## Cu (111), bare, bis(ethylcyclopentadienyl)ruthenium adsorbed on a full inhibitor layer of 1,3-diisopropylimidazol-2-ylidene (bound by IiPr → IiPr*; 1.3 per nm²), less one molecule per cell,, simulation cell cross-section 1.48 nm²
transition-state theory on r²SCAN+rVV10 results
remark: not checked against measurements; with estimated vibrations
Arrhenius activation energy of molecular desorption at 250 °C: 1.10 eV
log10 of the pre-exponential for desorption of the adsorbed molecule without reaction, in s⁻¹, at 250 °C: 18.2
common logarithm of k_des in s⁻¹ for the molecularly adsorbed species leaving intact at 150 °C: 5.1
common logarithm of k_des in s⁻¹ for the molecularly adsorbed species leaving intact at 250 °C: 7.6
common logarithm of k_des in s⁻¹ for the molecularly adsorbed species leaving intact at 350 °C: 9.3

## amorphous HfO2 with 6.7 OH per nm², tetrakis(dimethylamido)hafnium adsorbed on a full inhibitor layer of 1-hexyne (bound by BuCCH + OH* → C6H9* + H2O; 5.0 per nm²), 1.19 nm² cell, gas at 10 Pa
transition-state theory on rev-vdW-DF2//r²SCAN+rVV10 results
remark: not checked against measurements; one patch of a glass that a learned potential made; with estimated vibrations
log₁₀ of the equilibrium fractional surface coverage of the undissociated molecule at 250 °C, reactions excluded: -9.5

## a-SiO₂ in the dried state (surface concentration of free OH: 1.4/nm²) with Si sites that are strained and exposed, H2 adsorbed on a full inhibitor layer of aniline (bound by aniline → C6H6N* + H*; 1.4 per nm²), lateral cell area 1.45 nm², under 10 Pa of gas
transition-state theory on ωB97M-V//r²SCAN+rVV10 results
remark: r2SCAN+rVV10 missed its lab check on layers' densities and losses; one patch of a glass that a learned potential made; the slab has a lower form
log₁₀ of the equilibrium fractional surface coverage of the undissociated molecule at 250 °C, reactions excluded: -8.0

## W (110), bare, reaction HfCl4 → HfCl3* + Cl* at a full inhibitor layer of benzoic acid (bound by PhCOOH → C7H5O2* + ½ H2; 2.0 per nm²), less one molecule per cell,, lateral cell area 1.48 nm², under 10 Pa of gas
transition-state theory on rev-vdW-DF2//r²SCAN+rVV10 results
remark: not checked against measurements; with estimated vibrations
log10 k_fwd (k_fwd in s⁻¹, adsorbed reactant) at 250 °C: 9.0

## Mo (110), bare, reaction Si(NCO)4 → Si(NCO)3* + NCO* at a full inhibitor layer of butanethiol (bound by BuSH → C4H9S* + ½ H2; 5.9 per nm²), simulation cell cross-section 1.54 nm²
rev-vdW-DF2//r²SCAN+rVV10 results
remark: not checked against measurements; the inhibitors move aside, over an unknown barrier
energy of the adsorbed products relative to the separated reactants: 0.10 eV

## bare Ru(0001), reaction Ru(EtCp)2 → C14H17Ru* + H* (by C-H scission; Ru(EtCp)2 = bis(ethylcyclopentadienyl)ruthenium) at a full inhibitor layer of 1-hexene (bound by BuCHCH2 → C6H11* + ½ H2; 4.4 per nm²), 1.57 nm² cell
r²SCAN+rVV10 results
TS bond length of the reacting C–H pair: 1.58 angstrom
TS bond length of the reacting H–Ru pair: 2.40 angstrom
TS bond length of the reacting C–Ru pair: 2.34 angstrom

## hydroxylated (0001) face of hexagonal wurtzite ZnO with OH in bridging positions at 5.6 groups per nm², reaction Ru(dmbd)(CO)3 → Ru(dmbd)(CO)2* + CO (Ru(dmbd)(CO)3 = tricarbonyl(2,3-dimethylbutadiene)ruthenium), simulation cell cross-section 1.08 nm²
rev-vdW-DF2//r²SCAN+rVV10 results
remark: r2SCAN+rVV10 missed its lab check on barriers; the polar slab has an unscreened field
transition-state energy referenced to the reactants at infinite separation: 0.73 eV

## clean TiN(100) surface, reaction Mo(CO)6 → Mo(CO)5* + CO* at a full inhibitor layer of pyridine (bound by pyridine → C5H4N* + ½ H2; 4.5 per nm²), less one molecule per cell,, lateral cell area 1.78 nm², under 10 Pa of gas
transition-state theory on rev-vdW-DF2//r²SCAN+rVV10 results
remark: not checked against measurements; its electronic state is in doubt; with estimated vibrations
Arrhenius activation energy of the surface reaction starting from the adsorbed state at 250 °C: 1.27 eV
log10 k_fwd (k_fwd in s⁻¹, adsorbed reactant) at 250 °C: -1.6
log10 of the one-way (forward) rate per site in s⁻¹ at 250 °C, with no reverse reaction: -10.8

## amorphous Al₂O₃ surface with an OH density of 7.2 nm⁻² and chemisorbed O-Co(C₅H₅)* formed when cobaltocene reacts at O-H* and releases CpH, H2 adsorbed, lateral cell area 1.11 nm², under 10 Pa of gas
transition-state theory on r²SCAN+rVV10 results
remark: not checked against measurements; includes a rearrangement of the surface; its electronic state is in doubt; one patch of a glass that a learned potential made; the precursor's own reaction is doubtful; the slab has a lower form
log₁₀ of the equilibrium fractional surface coverage of the undissociated molecule at 250 °C, reactions excluded: -9.4

## Si(100)-(2×1), with one H on each dimer atom, carrying the product of Ru(chd)(CO)3 → Ru(chd)(CO)2* + CO, reaction RuH(chd)(CO)2* + H2 → RuH2(CO)2(chd·H)*, 1.18 nm² cell
r²SCAN+rVV10 results
remark: other bonds change too
H–C bond length of the newly formed bond in the product: 1.19 angstrom
Ru–H bond length of the newly formed bond in the product: 1.66 angstrom

## β-Si₃N₄(0001) with surface group densities of 6.0 nm⁻² (OH) and 6.0 nm⁻² (NH), reaction N-H* + Ru(C6H6)(chd) → N-Ru(C6H6)(chd·H)* (Ru(C6H6)(chd) = (benzene)(1,3-cyclohexadiene)ruthenium), simulation cell cross-section 1.50 nm²
rev-vdW-DF2//r²SCAN+rVV10 results
remark: not checked against measurements; other bonds change too; the path runs on past a lower product; the slab has a lower form
energy of the adsorbed products relative to the separated reactants: 2.69 eV

## clean NiAl(110) surface, tetrakis(ethylmethylamido)hafnium adsorbed, simulation cell cross-section 0.92 nm²
r²SCAN+rVV10 results
remark: crowded by its periodic images
shortest adsorbate–surface N–Al distance (N of the adsorbate, Al of the surface): 2.02 angstrom
shortest adsorbate–surface Hf–Al distance (Hf of the adsorbate, Al of the surface): 3.13 angstrom
shortest adsorbate–surface Hf–Ni distance (Hf of the adsorbate, Ni of the surface): 3.10 angstrom
largest Hf-N bond stretch on adsorption: 12 %
Bader charge of the adsorbate: -0.49 e

## La₂O₃(0001) (hexagonal, hydroxylated, 10.0 OH/nm²), reaction Ru(dmbd)(CO)3 → RuC9H10O3* (in which the surface's O-H bond parts; Ru(dmbd)(CO)3 = tricarbonyl(2,3-dimethylbutadiene)ruthenium), simulation cell cross-section 1.20 nm²
r²SCAN+rVV10 results
remark: the slab has a lower form; the surface has many forms, and lower ones may exist
C–O bond length of the newly formed bond in the product: 1.33 angstrom